With PBEsol, we obtain for KHBr2 (space group P63/mmc, no. 194) a hole mass (harmonic mean over directions) of 1.482 m_e, a shear modulus (Hill average) of 1.79 GPa, a Young's modulus (Hill average) of 5.07 GPa, an elastic constant C11 of 11.55 GPa, an elastic constant C12 of 7.68 GPa and an elastic constant C13 of 9.14 GPa.
Calculations on MgCdHg2S4 (space group I-42m, no. 121) (on the lattice of MgCdHg2Se4) with PBE0 yield a calculated smallest direct gap of 1.973 eV.
With HSE06, we obtain for Eu3InO (space group Pm-3m, no. 221) a lowest optical phonon at the zone centre (negative if imaginary) of 62.94 cm⁻¹.
Calculations on Sr2CrO2Cl2 (space group I4/mmm) with HSE06 (remark: not the ground state) yield a volume of 18.4 Å³/atom.